{"compound": "CdZnTe2", "space_group": "I-42d", "system": "gap: HSE06, wavelength: 589, thickness: 500", "method": "an independent-particle absorption spectrum (r²SCAN, shifted to HSE06's gap)", "calculated energy of the absorption threshold above the fundamental gap [eV]": 0.04, "index of refraction n for 589 nm light": 3.07, "birefringence (λ = 589 nm)": 0.022}
{"compound": "HfSiAs(001) slab", "space_group": "P4/nmm", "system": "slab: large", "method": "RPBE", "H adsorption energy (RPBE) [eV]": -0.225, "CO adsorption energy (RPBE) [eV]": -0.35, "E_ads(H) − E_ads(CO) (RPBE) [eV]": 0.13}
{"compound": "BaAg5In(112) slab", "space_group": "I-4m2", "method": "r²SCAN", "surface energy per unit area [J/m^2]": 0.7}
{"compound": "YZnGe", "space_group": "P63/mmc", "method": "r²SCAN", "V/N [A^3/atom]": 20}
{"compound": "PbGd2O2", "space_group": "I4/mmm", "method": "r²SCAN", "formation energy from the elements [eV atom⁻¹]": -2.7}
{"compound": "LaMnAl11", "space_group": "C2/m", "method": "r²SCAN", "calculated density [g/cm³]": 3.64, "energy relative to competing phases [meV atom⁻¹]": 16, "crystal binding energy relative to isolated atoms [eV atom⁻¹]": 3.80, "density of states at the Fermi energy [per eV per atom]": 0.41}
{"compound": "K2CuP4O12", "space_group": "P21/c", "method": "r²SCAN", "formation energy from the elements [eV atom⁻¹]": -2.2}
{"compound": "Mg2Zn2Te3Se", "space_group": "C2", "method": "HSE", "calculated direct band gap [eV]": 2.67, "calculated electronic band gap Eg with SOC included [eV]": 2.42}
{"compound": "Ta2CH2", "space_group": "P-3m1", "method": "r²SCAN", "calculated density [g/cm³]": 13.67, "energy relative to competing phases [meV atom⁻¹]": 45, "crystal binding energy relative to isolated atoms [eV atom⁻¹]": 6.03, "density of states at the Fermi energy [per eV per atom]": 0.33}
{"compound": "TaVW", "space_group": "Imma", "system": "(001) surface", "method": "r²SCAN", "vacuum work function [eV]": 3.9}
{"compound": "magnesium pyrosulfate", "space_group": "P-1", "method": "r²SCAN", "calculated density [g/cm³]": 2.46, "energy relative to competing phases [meV atom⁻¹]": -72, "crystal binding energy relative to isolated atoms [eV atom⁻¹]": 4.54}
{"compound": "SrZrTeO6", "space_group": "P312", "method": "r²SCAN+rVV10", "V/N [A^3/atom]": 15}
{"compound": "Mo11OsSi24(011) slab", "space_group": "P1", "method": "r²SCAN", "surface energy per unit area [J/m^2]": 1.8}
{"compound": "chalcopyrite AuInTe2(110) slab", "method": "r²SCAN+rVV10", "valence band maximum below the vacuum level [eV]": 5.0}
{"compound": "tetragonal barium tungstate(001) slab", "method": "r²SCAN", "anion-site hydrogen adsorption energy ΔE_ads [eV]": 1.64}
{"compound": "Ga3AlO6", "space_group": "P-1", "method": "r²SCAN", "V/N [A^3/atom]": 10}